Computed values

orthorhombic GaZnCa3 (No. 63) by DFT (r2SCAN) -> unscreened plasma frequency 3.66 eV, RMS Fermi velocity 4.70 ×10⁵ m/s, resistivity–mean free path product (ρλ) 18.6 ×10⁻¹⁶ Ω m², minimum plasma frequency 3.47 eV, largest principal plasma frequency 3.95 eV, resistivity scaling figure of merit ρλ for the best axis 17.0 ×10⁻¹⁶ Ω m²
MgCo2Ga (P4/mmm) by DFT (r2SCAN) -> maximum integrated spin magnetization within an atomic sphere 1.33 μB
ZnIn2Sn (P4/mmm), 119Sn Mössbauer spectrum by DFT (r2SCAN) -> Sn isomer shift δ (vs. CaSnO3 or SnO2) 2.89 mm/s, nuclear quadrupole splitting of Sn -0.13 mm/s, Sn-site Vzz 1.59 ×10²¹ V/m², EFG asymmetry parameter η at the Sn site 0.00
tetragonal RhFe3 (No. 123) by DFT (r2SCAN) -> E_form -0.15 eV/atom
24R-ZnS (R3m) by DFT (r2SCAN) -> hole effective mass mh* in the (001) plane 1.0 mₑ, hole effective mass along the c axis 1.5 mₑ [expt.: ZnS (phase not stated): hole mass = 1.4 m_e (along c); ZnS (α, P63mc): hole mass = 0.5 m_e (in the basal plane)]
orthorhombic MoV (No. 65) by DFT (r2SCAN) -> interband ε2 at 0.5 eV 55, interband ε2 at 0.75 eV 42, interband ε2 at 1 eV 33, interband ε2 at 1.25 eV 35, interband ε2 at 1.5 eV 35, interband ε2 at 2 eV 26
Sr2Ca2P2O (I4/mmm) by DFT (r2SCAN) -> Sr-site Vzz -2.83 ×10²¹ V/m², EFG asymmetry parameter η at the Sr site 0.00, Sr quadrupolar coupling magnitude 20.9 MHz, highest pure quadrupole resonance frequency of strontium 3.48 MHz, Ca-site Vzz -5.94 ×10²¹ V/m², EFG asymmetry parameter η at the Ca site 0.03
rhombohedral GdRbSe2 (No. 166) by r2SCAN+rVV10 -> Gd quadrupolar coupling magnitude 99.0 MHz, highest pure quadrupole resonance frequency of gadolinium 49.5 MHz, Se-site Vzz -0.028 ×10²¹ V/m², EFG asymmetry parameter η at the Se site 0.81
tetragonal MnBaPF (No. 129) by r2SCAN + spin-orbit coupling -> magnetocrystalline anisotropy coefficient 0.28 MJ/m³, E_MAE 0.15 meV per magnetic atom
VSb3(PO4)6 (R3) by hybrid DFT (HSE06) -> computed bandgap energy 2.93 eV
cubic Pr21Fe8C12Bi7 (No. 225) by DFT (r2SCAN) -> average atomic basin volume of praseodymium from Bader analysis 23.2 Å³, average atomic basin volume of iron from Bader analysis 14.0 Å³, average atomic basin volume of carbon from Bader analysis 15.1 Å³, average atomic basin volume of bismuth from Bader analysis 46.4 Å³
monoclinic Pt2Rh3Fe4 (No. 12) by DFT (r2SCAN) -> Fe 3d PDOS at EF (states/eV/Fe atom) 0.60, Rh 4d PDOS at EF (states/eV/Rh atom) 0.49, Pt 5d PDOS at EF (states/eV/Pt atom) 0.27
sillenite CoBi12O20 by r2SCAN+U -> effective density of states in the valence band at 300 K 5.4e+19 per cm³, ΔE to next VB (same spin) 0.00 eV, energy separation between the spin-up and spin-down valence-band maxima 0.24 eV
monoclinic TiI2O6F2 (No. 4) by r2SCAN+rVV10 -> distance to the convex hull 0.0 meV/atom, cohesive energy of the solid 3.93 eV/atom, density 4.75 g/cm3, ΔEf with SOC -1.497 eV/atom
monoclinic RhCo3Te8 (No. 12) by r2SCAN+rVV10 -> interband ε2 at 0.5 eV 32, interband ε2 at 0.75 eV 25, interband ε2 at 1 eV 27, interband ε2 at 1.25 eV 23, interband ε2 at 1.5 eV 17, interband ε2 at 2 eV 21
cubic AuLaSrGe (No. 216) by DFT (r2SCAN) -> computed bandgap energy 0.00 eV